Simulation summary

crystal, theory, remark, result
Pt3Ru on amorphous ZrO2, r²SCAN, a learned potential made the glass, vacuum work function of the separated metal slab 5.17 eV; unrelaxed Wad 1.72 J/m^2
VZn/a-Al₂O₃ interface, r²SCAN, a learned potential made the glass, vacuum work function of the separated metal slab 3.99 eV; unrelaxed Wad 1.12 J/m^2
IrMo/a-Al₂O₃ interface, r²SCAN, a learned potential made the glass, vacuum work function of the separated metal slab 4.35 eV; unrelaxed Wad 2.26 J/m^2
NbY on amorphous ZrO2, r²SCAN, a learned potential made the glass, vacuum work function of the separated metal slab 3.10 eV; unrelaxed Wad 4.16 J/m^2
Ca₃Hf/a-Al₂O₃ interface, r²SCAN, a learned potential made the glass, vacuum work function of the separated metal slab 2.78 eV
Ni₃Ti/a-ZrO₂ interface, r²SCAN, a learned potential made the glass, vacuum work function of the separated metal slab 4.01 eV; unrelaxed Wad 2.94 J/m^2
W3Zr on amorphous HfO2, r²SCAN, a learned potential made the glass, vacuum work function of the separated metal slab 3.63 eV; unrelaxed Wad 3.17 J/m^2
Ta₃Ti/a-HfO₂ interface, r²SCAN, a learned potential made the glass, vacuum work function of the separated metal slab 3.74 eV; unrelaxed Wad 3.64 J/m^2
Rh₃Ni/a-ZrO₂ interface, r²SCAN, a learned potential made the glass, vacuum work function of the separated metal slab 4.70 eV; unrelaxed Wad 1.84 J/m^2
HfIr/a-HfO₂ interface, r²SCAN, a learned potential made the glass, vacuum work function of the separated metal slab 3.65 eV; unrelaxed Wad 3.87 J/m^2
Lu3Ti on amorphous Al2O3, r²SCAN, a learned potential made the glass, vacuum work function of the separated metal slab 2.97 eV; unrelaxed Wad 4.10 J/m^2
HfRh/a-HfO₂ interface, r²SCAN, a learned potential made the glass, vacuum work function of the separated metal slab 3.62 eV; unrelaxed Wad 3.22 J/m^2
BaCd/a-HfO₂ interface, r²SCAN, a learned potential made the glass, vacuum work function of the separated metal slab 2.31 eV; unrelaxed Wad 2.09 J/m^2
Pt₃V/a-Al₂O₃ interface, r²SCAN, a learned potential made the glass, vacuum work function of the separated metal slab 4.98 eV; unrelaxed Wad 1.47 J/m^2
AgAl/a-Al₂O₃ interface, r²SCAN, a learned potential made the glass, vacuum work function of the separated metal slab 4.21 eV; unrelaxed Wad 1.31 J/m^2
Nb₃Ti/a-HfO₂ interface, r²SCAN, a learned potential made the glass, vacuum work function of the separated metal slab 3.84 eV; unrelaxed Wad 3.41 J/m^2
PtTi/a-HfO₂ interface, r²SCAN, a learned potential made the glass, vacuum work function of the separated metal slab 3.56 eV; unrelaxed Wad 3.46 J/m^2
BeTi/a-Al₂O₃ interface, r²SCAN, a learned potential made the glass, vacuum work function of the separated metal slab 3.57 eV; unrelaxed Wad 3.58 J/m^2
IrMo on amorphous ZrO2, r²SCAN, a learned potential made the glass, vacuum work function of the separated metal slab 4.31 eV; unrelaxed Wad 2.93 J/m^2
Sb₃Al/a-Al₂O₃ interface, r²SCAN, a learned potential made the glass, vacuum work function of the separated metal slab 4.35 eV; unrelaxed Wad 0.977 J/m^2
FeHf/a-ZrO₂ interface, r²SCAN, a learned potential made the glass, vacuum work function of the separated metal slab 3.64 eV; unrelaxed Wad 4.02 J/m^2
TiY/a-Al₂O₃ interface, r²SCAN, a learned potential made the glass, vacuum work function of the separated metal slab 2.96 eV; unrelaxed Wad 3.81 J/m^2
W₃Zr/a-Al₂O₃ interface, r²SCAN, a learned potential made the glass, vacuum work function of the separated metal slab 3.56 eV; unrelaxed Wad 2.93 J/m^2
Hf3Ga on amorphous HfO2, r²SCAN, a learned potential made the glass, vacuum work function of the separated metal slab 3.56 eV; unrelaxed Wad 3.64 J/m^2
Al₃Os/a-HfO₂ interface, r²SCAN, a learned potential made the glass, vacuum work function of the separated metal slab 4.06 eV; unrelaxed Wad 2.20 J/m^2
Ti3Ta on amorphous Al2O3, r²SCAN, a learned potential made the glass, vacuum work function of the separated metal slab 3.63 eV; unrelaxed Wad 3.83 J/m^2
Nb on amorphous ZrO2, r²SCAN, a learned potential made the glass, vacuum work function of the separated metal slab 3.86 eV; unrelaxed Wad 3.21 J/m^2
Zr₃Pt/a-ZrO₂ interface, r²SCAN, a learned potential made the glass, vacuum work function of the separated metal slab 3.42 eV; unrelaxed Wad 4.10 J/m^2
Ga₃Cu/a-Al₂O₃ interface, r²SCAN, a learned potential made the glass, vacuum work function of the separated metal slab 4.24 eV; unrelaxed Wad 0.662 J/m^2
Ir/a-HfO₂ interface, r²SCAN, a learned potential made the glass, vacuum work function of the separated metal slab 5.25 eV; unrelaxed Wad 1.91 J/m^2
W3Rh on amorphous Al2O3, r²SCAN, a learned potential made the glass, vacuum work function of the separated metal slab 4.43 eV; unrelaxed Wad 2.17 J/m^2
OsTa/a-HfO₂ interface, r²SCAN, a learned potential made the glass, vacuum work function of the separated metal slab 4.11 eV; unrelaxed Wad 3.41 J/m^2